Simulation summary

r²SCAN run on trigonal Sc3Ir2Ni (P-3m1, trigonal), Ru_{Ir} defect (site 2 of 3), substituted fraction x = 1/12 finished: density of states within about 0.4 eV of the Fermi level = 0.454 states/eV per atom
BEEF-vdW run on orthorhombic Ta2Ru (Cmcm, orthorhombic) finished: density of states within about 0.4 eV of the Fermi level = 0.797 states/eV per atom